DFT results

Formula; Case; Method; Remark; Distance between the attacked B and the leaving O [Å]; B(attacked)–Br(molecule) distance [Å]; Internuclear distance r from the transferred H to the Br of the attacking molecule [Å]; O(leaving)–H(transferred) distance [Å]
amorphous Si₂₈B₆P₄O₇₅ (BPSG, 3 B : 2 P : 14 Si); reaction B-O + HBr → B-Br + H-O of one molecule with one B-O bond, single bond site chosen for a low-lying transition state (B–O, 1.38 Å), B attacked with 3 O bonded, O leaving with 1 B and 1 Si bonded at 127° to the bond, molecule in place but unreacted; r2SCAN+rVV10; the glass is a bond-switching model; 1.38; 4.58; 1.49; 5.48